Computed values

According to PET-OMAD-S (machine-learned potential), monoclinic Ca2Nb2O7 in C2/m has a shear modulus (Hill average) of 30.13 GPa, a Young's modulus (Hill average) of 81.38 GPa, a Poisson's ratio (Hill average) of 0.351, a longitudinal speed of sound in a polycrystal of 6.031 km/s, a transverse speed of sound in a polycrystal of 2.892 km/s and an elastic Debye temperature of 385.5 K.
According to r²SCAN, tetragonal Ag2NaAsSe4 in I-4 (with the lattice vectors of Ag2CuAsSe4) has a theoretical band gap of 0.70 eV.
According to GGA-PBEsol, tetragonal Ag2ZnSnS4 in I-42m has a formation energy of -0.39 eV/atom.
At the GGA-PBEsol level, monoclinic GeSnO4 in Cc shows a lowest optical phonon at the zone centre (negative if imaginary) of 19.48 cm⁻¹, a mean electronic relative permittivity of 2.964 and a long-wavelength refractive index (mean over directions) of 1.722.
At the HSE06 level, Ge7Si in R3m shows a theoretical smallest direct gap of 0.860 eV.
At the SG4 level, tetragonal AgZn2GaTe4 in I-42m shows a bulk modulus of 50 GPa.
According to PET-OMat-S (machine-learned potential), tetragonal LaMoNAs in P4/nmm has a volume of 17.9 Å³/atom.
At the r²SCAN level, SrMg2P2 in P-3m1 (+1.6% uniaxial strain along [0001]) shows a volume of 23.4 Å³/atom.
At the r2SCAN+SOC level, monoclinic Mg6NbV2Pb3 in C2/m shows a density of states within about 0.4 eV of the Fermi level of 0.400 states/eV per atom, a largest spin moment on one atom of 2.534 μB and a largest orbital moment on one atom, in size of 0.040 μB.
According to PBEsol+DMFT, trigonal TiMoSi3C5 in P3m1 has a largest lasting moment of a d shell in the paramagnet of 0.185 μB, a largest instantaneous moment of a d shell of 1.757 μB and a mass enhancement of the quasiparticles of 1.112.
At the GGA-PBEsol level, tetragonal LaLuNb2O8 in I-4 (remark: doubtful) shows a hole mass (harmonic mean over directions) of 1.853 m_e.
At the RPA@r2SCAN level, hexagonal KInGe in P-6m2 shows a formation energy of -0.14 eV/atom.
According to rSCAN, Fr2K2OCl2 in I4/mmm has a volume of 34.1 Å³/atom.
At the PET-OMAD-S (machine-learned potential) level, CaIn2Te4 in I4/m shows a shear modulus (Hill average) of 9.29 GPa, a Young's modulus (Hill average) of 24.03 GPa, an elastic constant C11 of 33.40 GPa, an elastic constant C12 of 12.26 GPa, an elastic constant C13 of 8.70 GPa and an elastic constant C33 of 49.55 GPa.
At the OFR2 level, monoclinic AuPS2 in Cm (remark: doubtful) shows an electron effective mass of 0.38 m_e.
At the GGA-PBEsol level, trigonal SrCaAu2Ga2 in P-3m1 (uniaxial strain ε = +0.75% along [1-100]) shows a lowest optical phonon at the zone centre (negative if imaginary) of 56.99 cm⁻¹.
According to HSE06, orthorhombic CoPdAgIn in Pmmm (shear strain of +4.5% between the [001] and [010] directions) has a theoretical band gap of 0.00 eV.
At the GGA-PBEsol level, Mg2Cd4ZnTe7 in R3m shows an elastic constant C13 of 27.52 GPa, an elastic constant C33 of 67.50 GPa, an elastic constant C44 of 11.96 GPa, a Poisson's ratio (Hill average) of 0.345, a longitudinal speed of sound in a polycrystal of 3.362 km/s and a transverse speed of sound in a polycrystal of 1.636 km/s.
At the GFN1-xTB (tight binding) level, orthorhombic InGaPAs in Pmm2 (remark: without LO-TO splitting) shows a highest zone-center phonon of 351 cm-1.
According to PBEsol+U, tetragonal EuB2 in I4/mmm (remark: not the ground state) has a density of states within about 0.2 eV of the Fermi level of 0.844 states/eV per atom, a mean Fermi velocity of 3.290 10⁵ m/s, a spin polarisation near the Fermi level of 30.08 % and a largest spin moment on one atom of 6.222 μB.
At the rMS-RPBEl level, orthorhombic Mg2TeO5 in Cmcm shows a theoretical band gap of 2.48 eV.
At the HSE06 level, trigonal Ga2SbN2As in P3m1 shows a theoretical band gap of 0.00 eV.
At the optB88-vdW level, Sc4Au6CuAg in I4mm (remark: doubtful: it includes the strain energy of another functional's geometry) shows a formation energy of -0.75 eV/atom.
According to GGA-PBEsol, monoclinic PbHg2ZnSe4 in Pm (remark: doubtful: it relaxed to a cell whose proportions differ from the given one's by over 8%) has a lowest optical phonon at the zone centre (negative if imaginary) of 13.60 cm⁻¹.
According to HSE06, orthorhombic Ti2RhAl5 in Cmmm (remark: doubtful: it includes the strain energy of another functional's geometry) has a formation energy of -0.65 eV/atom.
At the GGA-PBEsol level, tetragonal Ti4NiAl in I422 shows a formation energy of -0.17 eV/atom.
According to r2SCAN+rVV10, tetragonal Zr2TiPt in P4/mmm has a density of states within about 0.2 eV of the Fermi level of 0.888 states/eV per atom and a mean Fermi velocity of 3.504 10⁵ m/s.
According to HSE06, Zr2S3Te in P3m1 has a theoretical band gap of 0.00 eV.
According to r²SCAN, Ba4Te3O in Pm-3m has a volume of 39.9 Å³/atom.
At the PET-MAD-S 1.6 (machine-learned potential) level, rhombohedral Be3Zn2SeTe4 in R3m (uniaxial strain ε = -2.25% along [11-20]) shows an energy relative to the unstrained cell of 3.252 meV/atom and a uniaxial stress, positive in tension of -1.992 GPa.
According to HSE06, hexagonal In2GaAlO6 in P-6m2 (+2.4% biaxial strain parallel to (0001)) has a theoretical band gap of 3.30 eV.
At the PBEsol+SOC level, Zr2MgAl in Cmmm shows a density of states within about 0.2 eV of the Fermi level of 0.812 states/eV per atom.